First-principles data

According to HISS, the Mg2 Pd1(100) surface (space group I4/mcm) (6.3 Å thick film) has a theoretical energy gap of 0.00 eV. At the PBEsol+D3(BJ) level, the Br1 Cs1 I2(010) surface (space group Pnma) (13.1 Å thick film) shows a theoretical energy gap of 1.89 eV. According to HSEsol, the (10-10) surface of MgCuAs (space group P63mc) (7.1 Å film) has a theoretical energy gap of 0.54 eV. According to HISS, the S1 Se2 Te2 Zn5(010) surface (space group Cm) (4.1 Å thick film) has a theoretical energy gap of 3.77 eV. According to HSE06, the Ge2 Ir1 La1 Mg1(100) surface (space group I-4m2) (6.2 Å thick film) has a theoretical energy gap of 0.00 eV. According to r²SCAN+D3(BJ), the S2 Se1 Y4(10-11) surface (space group R-3m) (6.6 Å thick film) has a theoretical energy gap of 0.00 eV. According to r²SCAN, a slab model of the (110) surface of Pt5 Ta1 (approx. thickness: 14 Å, orientation: {311} (parent cubic basis), substitution: Rh for outermost Pt) has a theoretical energy gap of 0.00 eV. According to BEEF-vdW, the Al2 Ba1 S4(100) surface (space group I422) (3.8 Å thick film) has a theoretical energy gap of 2.66 eV. Measurements on bulk Al2 Ba1 S4 (cubic, Pa-3) find a band gap of 4.1 eV. At the HISS level, the Cl4 Mg1 Tl2(001) surface (space group C2/m) (15.1 Å thick film) shows a theoretical energy gap of 4.78 eV. According to r²SCAN, the (010) surface of TiWB2 (space group Pmc21) (13.4 Å film) has a theoretical energy gap of 0.00 eV. According to PBEsol, a slab model of the (100) surface of Cd1 Cl2 F2 Rb2 (≈9-Å-thick layer with the outermost Cd substituted by Cu, indices in the ordered crystal's lattice basis) (remark: doubtful: the gap is so narrow that the bands may be crossed or inverted) has a theoretical energy gap of 0.11 eV. According to HISS+SOC, H6 Ir1 Na1 Ra1 (space group F-43m) has a theoretical energy gap of 4.71 eV. At the HSE12s level, the Al5 P2 Sb3(100) surface (space group I-4m2) (8.3 Å thick film) shows a theoretical energy gap of 1.19 eV. At the HSE06 level, Pb1 Rh6 Sn1 (space group Cmmm) shows a theoretical energy gap of 0.00 eV. At the HSE06 level, Ac1 Cu1 O6 Te1 (space group P312) shows a theoretical energy gap of 2.60 eV. According to HSE06, the Mg2 Sc1 Sn3(100) surface (space group Cmmm) (4.5 Å thick film) has a theoretical energy gap of 0.00 eV.